With Stillinger-Weber (force field), we obtain for ordered ZnSe0.5Te0.5 in Pmn2_1, no. 31 (remark: without LO-TO splitting) a top zone-centre optical mode of 321 cm^-1.
Calculations on ordered BaGa0.5Al0.5 in R3m, no. 160 (under biaxial strain of +4.5% in the (0001) plane) with r2SCAN meta-GGA yield a unit-cell parameter a of 4.699 Å, a mass density of 3.504 g cm⁻³, a mean nearest-neighbour (NN) spacing of 3.154 Å, a d_min(Al–first shell) of 2.713 Å and a longest Al–neighbour distance in the first coordination sphere of 2.713 Å.
Calculations on VNi2Si3 in P-4m2 with SevenNet-l3i5 (machine-learned potential) (remark: without LO-TO splitting) yield a top zone-centre optical mode of 416 cm^-1.
Calculations on Au2CuAl in P4/mmm with DFT (PBEsol) yield a directionally averaged resistivity–mean free path product of 8.793 10⁻¹⁶ Ω m², a ρ0λ within the basal plane of 8.530 10⁻¹⁶ Ω m², a ρλ figure of merit for c-axis transport of 9.370 10⁻¹⁶ Ω m², a ν (Hill average) of 0.412, an isotropic aggregate VP of 3.831 km/s and a vt (polycrystal) of 1.481 km/s.
Calculations on Ag8HfSc in P4/m, no. 83 with OFR2 yield a density of states within about 0.2 eV of the Fermi energy of 0.233 states/eV per atom.
Calculations on Cs2CaMgF6 in Fm-3m with HSE06 hybrid DFT yield a calculated bandgap of 9.48 eV.
With PBEsol+DMFT, we obtain for FeNb3 in Fm-3m, no. 225 a max. long-lived d moment (PM state) of 0.327 μ_B, a max. d-shell μ_inst of 1.883 μ_B and a m*/m_band of 1.277.
Calculations on CsF6KZr in P312, no. 149 (under biaxial strain of -1.5% in the (10-10) plane) with DFT (PBEsol) (remark: without LO-TO splitting) yield a top zone-centre optical mode of 561 cm^-1.
Calculations on Ca2MgTe3 in Cc, no. 9 with vdW-DF-cx yield an electron effective mass m* of 0.28 m0.
With DFT (PBEsol), we obtain for K4Sb2Zn in R-3m, no. 166 (under biaxial strain of -1% in the (10-10) plane) (remark: without LO-TO splitting) a top zone-centre optical mode of 286 cm^-1.
With vdW-DF-cx, we obtain for C2YZr in P4/mmm, no. 123 a V/N of 14.2 Å³ per atom.
Calculations on ordered MgAs0.5P3.5 in P1, no. 1 with evGW0@r2SCAN yield a calculated direct gap Eg,dir of 1.268 eV.